| crystal | space group | system | method | remark | result |
|---|---|---|---|---|---|
| cubic Y2NiZn(1 1 0) surface | Fm-3m | 12.1 Å thick | hybrid DFT (HSE06) | - | density of states N(E) averaged over approximately EF ± 0.2 eV 0.500 states/eV per atom |
| monoclinic ScNi8P2(0 0 1) surface | C2/m | 6.7 Å thick | r2SCAN+rVV10 | - | density of states N(E) averaged over approximately EF ± 0.2 eV 0.612 states/eV per atom |
| TaNb4Mn5 | P4/mmm | (101) surface, 8.9 Å film | r2SCAN+SOC | - | density of states N(E) averaged over approximately EF ± 0.2 eV 0.650 states/eV per atom |
| monoclinic Zr3Zn4In2(1 1 0) surface | C2/m | 7.9 Å thick | hybrid DFT (HSE06) | - | density of states N(E) averaged over approximately EF ± 0.2 eV 0.574 states/eV per atom |
| tetragonal BaSr2Zn(1 1 0) surface | P4mm | 11.4 Å thick | vdW-DF-cx | doubtful | density of states N(E) averaged over approximately EF ± 0.2 eV 0.852 states/eV per atom |
| rhombohedral Ag4Al3(11-20) surface | R-3m | 4.3 Å thick | SCAN+rVV10 | - | density of states N(E) averaged over approximately EF ± 0.2 eV 0.395 states/eV per atom |
| hexagonal Sc2Ni3Zn(10-10) surface | P6_3/mmc | 4.3 Å thick | r2SCAN+rVV10 | - | density of states N(E) averaged over approximately EF ± 0.2 eV 0.683 states/eV per atom |
| cubic HfIr2Zn(1 1 0) surface | Fm-3m | 11.0 Å thick | vdW-DF3-opt2 | doubtful | density of states N(E) averaged over approximately EF ± 0.2 eV 0.483 states/eV per atom |
| TaNbC2 | R3m | - | DFT (r2SCAN) | - | density of states N(E) averaged over approximately EF ± 0.2 eV 0.085 states/eV per atom |
| IrRh3 | - | (111) slab, thickness ≈ 11 Å, Sb substituted for the outermost Ir | DFT (r2SCAN) | - | density of states N(E) averaged over approximately EF ± 0.2 eV 1.238 states/eV per atom |
| orthorhombic HfZrCuSi4(0 0 1) surface | Cmcm | 5.5 Å thick | HISS | - | density of states N(E) averaged over approximately EF ± 0.2 eV 0.392 states/eV per atom |
| BaIrGa2 | R-3m | - | DFT (PBEsol) | - | density of states N(E) averaged over approximately EF ± 0.2 eV 0.705 states/eV per atom; average electron speed at the Fermi level 5.191 10⁵ m/s |
| orthorhombic Au5Cu(0 1 0) surface | Cmmm | 12.2 Å thick | hybrid DFT (HSE06) | doubtful | density of states N(E) averaged over approximately EF ± 0.2 eV 0.214 states/eV per atom |
| hexagonal MgScPt(10-10) surface | P-62m | 6.1 Å thick | HSE03 | - | density of states N(E) averaged over approximately EF ± 0.2 eV 0.644 states/eV per atom |
| tetragonal TiCo2Al3(1 1 0) surface | P4/mmm | 9.9 Å thick | DFT (PBEsol) | - | density of states N(E) averaged over approximately EF ± 0.2 eV 0.824 states/eV per atom |
| Sc2RuCo | P4/mmm | - | DFT (PBEsol) | - | density of states N(E) averaged over approximately EF ± 0.2 eV 0.621 states/eV per atom; G_VRH 65.43 GPa; isotropic Young's modulus in the Voigt–Reuss–Hill (VRH) scheme 170.3 GPa; C11 259.0 GPa; C12 86.37 GPa; C13 85.86 GPa |
| monoclinic ZrV2Te6 | C2/m | two-dimensional crystal, layer count 1 | optB88-vdW | doubtful: the cells may differ in a second way, such as a distortion that only some of them made, so their differences needn't come from the stated change | density of states N(E) averaged over approximately EF ± 0.2 eV 0.546 states/eV per atom; spin polarization P close to the Fermi level 65.08 %; highest spin magnetic moment among all atomic sites 1.513 Bohr magnetons |
| monoclinic Sc3Ir2Ga4 | C2/m | - | DFT (r2SCAN) | - | density of states N(E) averaged over approximately EF ± 0.2 eV 0.449 states/eV per atom |
| tetragonal Cu8Ge | I4/mmm | - | HSE12s | - | density of states N(E) averaged over approximately EF ± 0.2 eV 0.204 states/eV per atom |
| tetragonal BaPtPdIn2(1 0 0) surface | P4/nmm | 4.7 Å thick | DFT (r2SCAN) | doubtful | density of states N(E) averaged over approximately EF ± 0.2 eV 0.436 states/eV per atom |
| trigonal Ti3MoAl2 | P-3m1 | - | DFT (PBEsol) | - | density of states N(E) averaged over approximately EF ± 0.2 eV 0.448 states/eV per atom; G_VRH 70.07 GPa; isotropic Young's modulus in the Voigt–Reuss–Hill (VRH) scheme 181.3 GPa; C11 257.4 GPa; C12 113.8 GPa; C13 75.73 GPa |
| Nb2Cu | P4/nmm | (001) surface, 9.0 Å film | r2SCAN+SOC | - | density of states N(E) averaged over approximately EF ± 0.2 eV 0.999 states/eV per atom |
| trigonal Ti2NbRu6Al3(10-10) surface | P-3m1 | 11.1 Å thick | optPBE-vdW | - | density of states N(E) averaged over approximately EF ± 0.2 eV 0.462 states/eV per atom |
| tetragonal BaScSi(1 0 0) surface | P4/nmm | 4.8 Å thick | DFT (r2SCAN) | - | density of states N(E) averaged over approximately EF ± 0.2 eV 1.564 states/eV per atom |
| tetragonal RhCo2Ni2Al5(1 0 1) surface | P4/mmm | 11.2 Å thick | DFT (r2SCAN) | - | density of states N(E) averaged over approximately EF ± 0.2 eV 0.366 states/eV per atom; spin polarization P close to the Fermi level 8.28 %; highest spin magnetic moment among all atomic sites 1.803 Bohr magnetons |
| rhombohedral Sc4IrCu2Al | R-3m | - | HISS | - | density of states N(E) averaged over approximately EF ± 0.2 eV 0.450 states/eV per atom |
| tetragonal Sc2Cu2In(1 0 1) surface | P4/mbm | 12.3 Å thick | AM05 | - | density of states N(E) averaged over approximately EF ± 0.2 eV 0.827 states/eV per atom |
| tetragonal Co2PdSi2 | P4/mbm | - | DFT-LDA | - | density of states N(E) averaged over approximately EF ± 0.2 eV 0.549 states/eV per atom |
| K2N2Cl | - | (010) slab, thickness: approx. 8 Å, indexing: ordered cell | optB86b-vdW | - | density of states N(E) averaged over approximately EF ± 0.2 eV 0.671 states/eV per atom |
| rhombohedral Ir2PdNi(11-20) surface | R-3m | 4.0 Å thick | DFT (PBEsol) | - | density of states N(E) averaged over approximately EF ± 0.2 eV 1.793 states/eV per atom |
| tetragonal Ba2IrO4(1 0 0) surface | I4/mmm | 4.0 Å thick | hybrid DFT (HSE06) | - | density of states N(E) averaged over approximately EF ± 0.2 eV 0.289 states/eV per atom |
| monoclinic Mg3ZnAl(1 1 0) surface | C2/m | 4.2 Å thick | HISS | doubtful | density of states N(E) averaged over approximately EF ± 0.2 eV 0.531 states/eV per atom |